Computed values

Ga$_{2}$N$_{5}$Sc$_{3}$ (100) [C2/m], d$_{slab}$ = 18.0 Å | PW91 | electron affinity 3.2 eV
BeO$_{2}$Zn (110) [I$\bar{4}$2d], d$_{slab}$ = 7.5 Å | DFT-LDA | electron affinity 4.0 eV
tantalum digermanide [P3$_{2}$12], neutral germanium-on-tantalum antisite defect ($\mathrm{Ge_{Ta}}$), supercell of 27 atoms | DFT (PBE) | density of states within about 0.4 eV of the Fermi level 0.339 states/eV per atom
Al$_{2}$GaN$_{4}$Y (010) [C2/m], d$_{slab}$ = 7.7 Å | DFT-LDA | work function 4.4 eV
KLaO$_{6}$Ti$_{2}$ [P4/mmm], neutral oxygen vacancy ($\mathrm{V_{O}}$) (site 2 of 3), 40-atom supercell, elemental reference states | MACE-MPA-0 (machine-learned potential) | formation energy 4.6 eV
Bi2Te2Se [R-3m], sheet, 3 layers | HSE06@PBE | electron affinity 4.5 eV
AlGa$_{2}$P$_{2}$Sb [P3m1], neutral antimony self-interstitial ($\mathrm{Sb_{i}}$), 24-atom supercell, elemental reference states | DFT (PBEsol) (remark: doubtful) | formation energy 3.4 eV
In3AsSb2 [Imm2], (010) surface, 20.3 Å film | HSE06 hybrid DFT | electron affinity 4.1 eV